compound  space group  system  theory  result  experiment
Ge2N4Si  I-42d, No. 122  -  DFT-r2SCAN  computed largest spacing between adjacent energy levels near the Fermi level 3.131 eV; computed electronic gap between occupied and empty levels 3.131 eV  -
CaF2HfO2  R3m, No. 160  (11-20) face, 3.7 Å thick  DFT-PBEsol  ionization energy 5.88 eV  -
CuH6NaZn2  Fm-3m, No. 225  -  DFT-PBE  density 3.967 g cm⁻³; mean NN distance 1.950 Å; cell parameter a 7.205 Å; mean bond length at the Na site for 12-fold coordination 2.547 Å; mean bond length at the Cu site for 12-fold coordination 2.547 Å  -
Hf2Si8TiZr  Pm, No. 6  neutral Ti_{Hf} (site 2 of 2), 24 atoms per supercell, pure elements as reference  PET-OMat-S (machine-learned potential)  formation energy E_f 0.08 eV  -
Al5As4P  R3m, No. 160  Ge_{P}, 1-in-4 replacement  DFT-PBE  substitutional energy 2.15 eV  -
Mg5S3Se2  R3m, No. 160  (11-20) face, 4.1 Å thick  rSCAN  ionization energy 6.51 eV  -
2H-zinc sulfide  -  (11-20) face, 7.6 Å thick  DFT-PBEsol  electron affinity χ 3.49 eV  ZnS (zincblende, F-43m): electron affinity 3.9 eV
LiZn3  P6_3/mmc, No. 194  Ga_{Li}, 1-in-6 replacement  DFT-PBEsol  DOS within ~0.4 eV of EF 0.221 states/eV per atom  -